Calculated properties

transition-state theory on ωB97M-V//r2SCAN+rVV10 run on methylated amorphous SiO2 as a model for SiOCH, with 2.8 Si–CH3 nm⁻² and 1.4 OH nm⁻², reaction O-H* + NiCp2 → O-Ni(C5H5)* + CpH (NiCp2 = bis(cyclopentadienyl)nickel), 1.45 nm² periodic slab, gas held at 10 Pa (remark: r2SCAN+rVV10 missed its lab check on sticking probabilities; one patch of a glass that a learned potential made; the slab may have a lower form) finished: log₁₀ of the net reaction rate per surface site (s⁻¹) at 150 °C, side reactions ignored = -3.8, log₁₀ of the net reaction rate per surface site (s⁻¹) at 250 °C, side reactions ignored = -3.2, log₁₀ of the net reaction rate per surface site (s⁻¹) at 350 °C, side reactions ignored = -2.7, log₁₀ of the net reaction rate per surface site (s⁻¹) at 450 °C, side reactions ignored = -2.4
transition-state theory on optB88-vdW//r2SCAN+rVV10 run on amorphous HfO2 bearing 6.7 fluorine atoms per square nanometer, reaction MoOCl4 → MoOCl3* + Cl* (with one of the surface's O pulled off it and onto the Mo in the product's settled form), 1.19 nm² periodic slab, gas held at 10 Pa (remark: r2SCAN+rVV10 missed its lab check on sticking probabilities; a lower path may exist; an unconfirmed saddle; one patch of a glass that a learned potential made; the product can fall back, so it assumes a further step that takes 1 s; the slab has a lower form; with estimated vibrations) finished: log₁₀ of the net reaction rate per surface site (s⁻¹) at 150 °C, side reactions ignored = 1.6, log₁₀ of the net reaction rate per surface site (s⁻¹) at 250 °C, side reactions ignored = 2.9, log₁₀ of the net reaction rate per surface site (s⁻¹) at 350 °C, side reactions ignored = 0.9, log₁₀ of the net reaction rate per surface site (s⁻¹) at 450 °C, side reactions ignored = -1.0
transition-state theory on optB88-vdW//r2SCAN+rVV10 run on clean Cu(111) surface, reaction Ru(PhEt)(Et-chd) → Ru(PhEt)* + Et-chd* (Ru(PhEt)(Et-chd) = (1-ethyl-1,4-cyclohexadiene)(ethylbenzene)ruthenium) at a full inhibitor layer of acetic acid (bound by AcOH → C2H3O2* + ½ H2; 6.7 per nm²), less one molecule per cell,, 1.48 nm² periodic slab, gas held at 10 Pa (remark: not checked against measurements; a surface atom is drawn up, over an unknown barrier; from a constrained structure, not a true saddle; the final products' energy is unknown; the inhibitors move aside, over an unknown barrier; with estimated vibrations) finished: log₁₀ of the net reaction rate per surface site (s⁻¹) at 150 °C, side reactions ignored = -22.9, log₁₀ of the net reaction rate per surface site (s⁻¹) at 250 °C, side reactions ignored = -18.5, log₁₀ of the net reaction rate per surface site (s⁻¹) at 350 °C, side reactions ignored = -15.4
transition-state theory on rev-vdW-DF2//r2SCAN+rVV10 run on clean Ru(0001) surface, reaction Ru(tmm)(CO)3 → Ru(tmm)(CO)2* + CO* (Ru(tmm)(CO)3 = tricarbonyl(trimethylenemethane)ruthenium) at a full inhibitor layer of imidazole (bound by imidazole → C3H3N2* + ½ H2; 4.4 per nm²), 1.57 nm² periodic slab, gas held at 10 Pa (remark: not checked against measurements; a spectator ligand has slipped on or left its metal; the inhibitors move aside, over an unknown barrier; with estimated vibrations) finished: log₁₀ of the net reaction rate per surface site (s⁻¹) at 150 °C, side reactions ignored = -24.6, log₁₀ of the net reaction rate per surface site (s⁻¹) at 250 °C, side reactions ignored = -20.1, log₁₀ of the net reaction rate per surface site (s⁻¹) at 350 °C, side reactions ignored = -17.1
transition-state theory on optB88-vdW//r2SCAN+rVV10 run on bare W(110), reaction Hf(OiPr)4 → Hf(OiPr)3* + OiPr* (Hf(OiPr)4 = tetraisopropoxohafnium) at a full inhibitor layer of aniline (bound by aniline → C6H6N* + ½ H2; 2.7 per nm²), less one molecule per cell,, 1.48 nm² cell, gas at 10 Pa (remark: not checked against measurements; a lower path may exist; an unconfirmed saddle; the product can fall back, so it assumes a further step that takes 1 s; with estimated vibrations) finished: log₁₀ of the net reaction rate per surface site (s⁻¹) at 150 °C, side reactions ignored = -3.4, log₁₀ of the net reaction rate per surface site (s⁻¹) at 250 °C, side reactions ignored = -6.4, log₁₀ of the net reaction rate per surface site (s⁻¹) at 350 °C, side reactions ignored = -8.3